- Be3 Co1 Pd2 (P4/mmm): DFT (r2SCAN) volume 10.2 Å³ per atom
- K3GaF6 (Fm-3m): hybrid DFT (HSE06) computed least direct gap 8.16 eV, density 2.96 g/cm³, energy above competing phases 26 meV/atom
- B2 Bi1 Lu1 O6 (P-1): DFT-PBEsol density 7.13 g/cm³
- Br3 Ga1 Ge1 (R3c): vdW-DF-cx formation energy -0.52 eV per atom
- B2 Ir1 Os1 Y1 (F222): DFT-PBE volume 14.8 Å³ per atom
- Cu2 F5 K1 (Cmmm): DFT (r2SCAN) magnetic moment 0.00 μB per atom
- FeCrRh2O6 (R3), start: r²SCAN: spin-polarised G0W0 from r2SCAN (with PBEsol+U's spin-orbit coupling added) band gap by G0W0 from r2SCAN with spin-orbit coupling 1.59 eV, splitting of the conduction edge between the spins by G0W0 from r2SCAN with spin-orbit coupling 0.45 eV
- Cs2 F9 Sb1 Tl4 (P1): hybrid DFT (HSE06) computed least direct gap 4.41 eV